We ran DFT-LDA on Mg2Zn2S3Te [Amm2] and found that its electron effective mass is 0.19 electron masses.
We ran r²SCAN+rVV10 on Rh₅Cd [P4/mmm, No. 123] (under uniaxial strain of +2.4% in the [110] direction) and found that its computed band gap is 0.00 eV.
We ran r²SCAN on CoAl₄As₄Se [R3m, No. 160] and found that its magnetic moment is 0.30 μB per atom.
When MgZn₂S₃ [P3m1, No. 156] (pressurized to 2 GPa) is calculated with r²SCAN, the computed smallest direct gap is 3.036 eV.
We ran r²SCAN on BaAuSb [I4₁md, No. 109] and found that its computed band gap is 0.00 eV.
When Mg₂La₂Li₂Si₃Ge [C2, No. 5] is calculated with GGA-PBEsol, the formation energy is -0.53 eV per atom.
When Ag₄C₂SO₅ [Pm, No. 6] is calculated with GGA-PBEsol (remark: doubtful), the mean electronic relative permittivity is 5.915 and the long-wavelength refractive index (mean over directions) is 2.432.
When Hf₂SiC [P6₃/mmc, No. 194] is calculated with MACE-MPA-0 (machine-learned potential), the elastic constant C44 is 130.3 GPa, the Poisson's ratio (Hill average) is 0.247, the longitudinal speed of sound in a polycrystal is 5.322 km/s, the transverse speed of sound in a polycrystal is 3.085 km/s and the elastic Debye temperature is 407.9 K.